{"formula": "amorphous-phase ZrSiO4", "case": "reaction Zr-O + H2O → Zr-OH + H-O of one molecule with one Zr-O bond, for a representative 1.99 Å bond between the Zr under attack (bound to 8 O) and the leaving-group O (bound to 1 Si and 1 Zr, bond angle 160°)", "xc": "PBE0-D3(BJ) on r2SCAN+rVV10 geometries", "remark": "not checked against measurements; a learned potential made the glass; other bonds change too; the search is unsure in glasses with a metal", "insertion energy of the intact molecule from the gas phase to a site beside the bond in the empty glass [eV]": -0.97}
{"formula": "amorphous InGaZnO4 of low density (5.53 g/cm³)", "case": "O atom (bonded to 1 In and 2 Ga; 3.11 Å from the defect) at an O vacancy holding one H (charge -1; as H on metal; the missing O was bonded to 1 In and 2 Ga; nearest metals Ga at 1.6 Å, In at 2.3 Å, Ga at 2.6 Å, Zn at 3.5 Å and Ga at 3.5 Å)", "xc": "LAK on r2SCAN geometries", "remark": "such values missed their lab check; a learned potential made the glass; metals trap two of the electrons, and in HSE06 such forms are almost never as stable as charge +1; includes a lasting rearrangement of the glass", "nuclear quadrupole coupling constant C_Q of ¹⁷O [MHz]": 2.95}
{"formula": "unsupported (100) slab of rutile SnO2 (space group P42/mnm) containing 2 cation layers", "case": "nothing adsorbed on either face", "xc": "r2SCAN+rVV10", "remark": "not checked against measurements", "surface energy γ (mean of both faces) [J/m^2]": 1.6, "energy with the rutile-structured bulk (P42/mnm) taken as zero [meV per cation]": 1563.2, "magnitude of the vacuum potential step across the slab [eV]": 0.00}
{"formula": "the reaction Ru(tmm)* → Ru(CH2C(CH)CH2)* + H* on Ru(10-11)", "case": "tmm: trimethylenemethane", "xc": "optB88-vdW//rev-vdW-DF2", "remark": "the same calculation in rev-vdW-DF2 missed its lab check", "activation energy (Ea) relative to the adsorbed reactant state [eV]": 0.49}
{"formula": "a-In–Ga–Zn–O with cation ratio In:Ga:Zn = 1:1:4", "case": "interstitial H (charge 0; as H on metal; nearest metals Zn at 1.8 Å, Zn at 2.1 Å, Ga at 2.4 Å, Zn at 2.4 Å and Zn at 2.9 Å)", "xc": "HSE06 on r2SCAN geometries", "remark": "not checked against measurements; a learned potential made the glass; this form is never the stable one in HSE06", "rms width of the whole ESR spectrum from In, Ga and H hyperfine coupling [mT]": 19.1, "rms width of the whole ESR spectrum from In, Ga and H hyperfine coupling with the dominant nucleus omitted [mT]": 3.6, "normalized participation ratio of the spin density (~160-atom cell)": 0.034}
{"formula": "oxidation of the germanium model compound GeF3–GeH3 at its Ge–Ge bond by the HO2⁻ anion in water", "case": "3 extra explicit H2O, [etchant] = 1 M, multistep oxidation pathway", "xc": "PBE0-D3(BJ)/SMD//B3LYP-D4", "remark": "this method missed its lab check; in ωB97M-V/SMD it lies below a neighboring minimum, so is no barrier from that side", "free energy of the second transition state (formation of the Ge–O bond) relative to the isolated reactants at 25 °C [kJ mol⁻¹]": -20.8, "ΔG_TS4 relative to the sum of the isolated reactants (transfer of 2 H, T = 25 °C) [kJ mol⁻¹]": 3.1}
{"formula": "EtOH adsorbed on amorphous SiO2 with 4.1 OH per nm²", "case": "non-dissociative adsorption, θ = 0.69 nm⁻²", "xc": "r2SCAN+rVV10", "remark": "one small patch, and a learned potential made the glass; the surface is metastable, as it has a lower form", "surface deformation energy [eV]": 0.10, "molecular deformation energy on adsorption [eV]": 0.02, "interaction energy between the deformed adsorbate and the deformed surface [eV]": -1.12, "nonlocal dispersion contribution to the adsorption energy [eV]": -0.24}
{"formula": "a-In–Ga–Zn–O with cation ratio In:Ga:Zn = 1:1:2", "case": "Ga atom (bonded to 4 O; 3.72 Å from the defect) at an O vacancy (charge 0; the missing O was bonded to 1 In, 1 Ga and 2 Zn; nearest metals Zn at 1.6 Å, Zn at 1.7 Å, In at 2.1 Å, Ga at 2.9 Å and Ga at 3.7 Å)", "xc": "DFT-r2SCAN", "remark": "such values missed their lab check; a learned potential made the glass; includes a lasting rearrangement of the glass", "⁷¹Ga C_Q [MHz]": -21.2, "asymmetry parameter of the nuclear quadrupole interaction": 0.48}
{"formula": "argutite (germanium oxide)", "case": "O-site Cl, net charge +1 e", "xc": "DFT-r2SCAN", "remark": "rough, as an atom is too loosely held to be harmonic", "Cl–Ge stretching force constant for the 3 nearest Ge neighbors [eV/Å²]": 10.1}
{"formula": "InAl7N8", "sg": "Cm, no. 8", "case": "P interstitial, ordered phase of the alloy", "xc": "DFT-HSE06", "remark": "a lower state may be missing; the host's gap may be too narrow; this method missed its lab check", "(+3/+1) defect level above the top of the valence band [eV]": 1.98, "(+3/+1) defect level below the bottom of the conduction band [eV]": 2.57, "(+1/0) defect level above the top of the valence band [eV]": 2.09, "(+1/0) defect level below the bottom of the conduction band [eV]": 2.46, "(0/-1) defect level above the top of the valence band [eV]": 3.14, "(0/-1) defect level below the bottom of the conduction band [eV]": 1.41}
{"formula": "single aluminum atom adsorbed on a suspended InSe monolayer", "xc": "r2SCAN+rVV10 with spin–orbit coupling", "remark": "a shallow level, mostly set by the cell's size; depends on the cell's size; the same atoms are lower as another defect; such values missed their lab check", "(+1/0) defect level above the top of the valence band [eV]": 1.69, "(+1/0) defect level below the bottom of the conduction band [eV]": 0.36, "(+1/0) charge transition level relative to the vacuum level [eV]": -4.55}
{"formula": "hydrogen interstitial defect in amorphous In-Ga-Zn oxide of metal composition In:Ga:Zn = 4:2:3", "case": "simulation cell of 168 atoms, sample ID 2", "xc": "DFT-r2SCAN", "remark": "a learned potential made the glass; not checked against measurements", "mean energy over all O sites relative to the most stable form found, charge +1 [eV]": 0.96, "standard deviation of the O-site energies, all sites, +1 charge state [eV]": 0.36}
{"formula": "intermediate of the gas-phase ligand exchange Al(CH3CH(CH3)O)(CH3)2 + AlH3 → AlH(CH3CH(CH3)O)(CH3) + AlH2(CH3)", "case": "spin singlet, original and newly formed bonds coexisting", "xc": "ωB97X-D3(BJ)", "entropy with respect to the infinitely separated reactants (298 K, 1 bar) [J/(mol K)]": -176.7, "d(Al–Al) of the additional bond between the reactants [Å]": 2.57, "Mayer bond order of the additional Al–Al bond between the two reactants": 0.29, "total Hirshfeld charge of the reactant 1 fragment [e]": 0.07}
{"formula": "β-Si3N4(0001) with 6.0 NH2 and 6.0 NH per nm²", "case": "surface N atom (bonded to 3 Si, and to Ru of the adsorbate; 1.1 Å below the adsorbate-free surface's top heavy atom) beside the adsorbed product of the step N-H* + RuCp2 → N-Ru(C5H5)* + CpH, coverage 0.67 per nm²", "xc": "HSE06 ΔSCF on r2SCAN+rVV10 geometries", "remark": "its lab check passed, but had no case like this; the product may have lower forms", "EB(N 1s) (adsorbate-free surface E_vac = 0, calibrated to one experimental line) [eV]": 401.02, "N 1s chemical shift referenced to the substrate's own N 1s line [eV]": 0.58}
{"formula": "the gas-phase dissociation SnMe(OMe)2 → SnMe(OMe) + OCH3", "xc": "r2SCAN-D4//ωB97X-D3(BJ)", "remark": "not checked against measurements", "bond cleavage energy at 0 K [eV]": 1.82}
{"formula": "C40 niobium digermanide", "case": "at the r2SCAN equilibrium geometry", "xc": "r2SCAN + Boltzmann transport with a constant mean free path", "remark": "this method missed its lab check", "ordinary Hall effect (OHE) coefficient in a weak a-axis magnetic field at 295 K (negative for electrons) [×10⁻¹⁰ m³/C]": 2.99, "low-field ordinary Hall coeff. (295 K, B ∥ c, n-type negative) [×10⁻¹⁰ m³/C]": 1.85, "orientationally averaged weak-field ordinary Hall coefficient at 295 K [×10⁻¹⁰ m³/C]": 2.61}